DFT results

β-BMo by GGA-PBEsol (remark: not checked against measurements) => product of bulk resistivity and electron mean free path for current along a, with constant mean free path 8.68 ×10⁻¹⁶ Ω m², ρλ along the b axis at constant λ 7.62 ×10⁻¹⁶ Ω m², ρ₀λ product along c (constant mean free path approximation) 5.66 ×10⁻¹⁶ Ω m², ρλ averaged over directions at constant λ 7.09 ×10⁻¹⁶ Ω m²
diamond cubic Si (space group Fd-3m), interstitial Mn, net spin 4 μB at charge +1 and 3 μB at charge 0 by r²SCAN => generalized coordinate change ΔQ, charge states +1/0 1.14 amu^½ Å, maximum atomic displacement between charge states +1 and 0 0.08 Å
tetragonal (P42/nmc) HfO2 with Ga on 12.5% of the cation sites and Nb on 12.5% of the cation sites, stress-free, one quasi-random Hf24Ga4Nb4O64 cell by r²SCAN+rVV10 (remark: the tetragonal cell is distorted, and is tetragonal only on average; the cell is held, and may deform if free) => average transverse effective charge Z*$_{T}$ of Ga 3.47 e, average transverse effective charge Z*$_{T}$ of Hf 5.26 e, average transverse effective charge Z*$_{T}$ of Nb 6.19 e, average transverse effective charge Z*$_{T}$ of O -2.58 e
Ag segregated to the coincidence interface between Cu(001) and TiN(001), one impurity atom per 0.83 nm², near-coincidence match of 13:9 surface cells, in-plane rotation 33.7°, misfit accommodated by straining TiN 1.5% and 1.5% by r²SCAN (remark: not checked against measurements; an idealized interface, with no sites tried inside the TiN) => solute free-surface segregation energy, Cu fracture surface vs bulk Cu substitutional site (negative if favourable) -0.97 eV